1. amorphous In-Ga-Zn oxide (In:Ga:Zn = 10:1:1), metal with a share of the trapped electrons at an O vacancy holding one H (charge -1; with two electrons trapped on metals): r2SCAN ΔSCF (remark: not checked against measurements; a learned potential made the glass; most sites may ionize in a larger cell; some sites include a lasting rearrangement of the glass; most sites are probably less stable than at charge +1) In 3d binding energy shift scatter (1σ, 11 sites where the selected atom is In) 0.29 eV
2. low-density amorphous InGaZnO₄ (5.53 g/cm³), nearest metal to an H on metal at an O vacancy holding one H (charge +1): r2SCAN ΔSCF (remark: not checked against measurements; a learned potential made the glass; some sites aren't minima in HSE06; some sites include a lasting rearrangement of the glass) In 3d binding energy shift scatter (1σ, 6 sites where the selected atom is In) 0.24 eV
3. In-Ga-Zn oxide (amorphous, 3:1:1 metal atomic ratio), metal atom (of those within 4 Å) whose 1s level changes most at an O vacancy (charge +2): r2SCAN ΔSCF (remark: not checked against measurements; a learned potential made the glass; some sites aren't minima in HSE06; some sites include a lasting rearrangement of the glass) In 3d binding energy shift scatter (1σ, 10 sites where the selected atom is In) 0.27 eV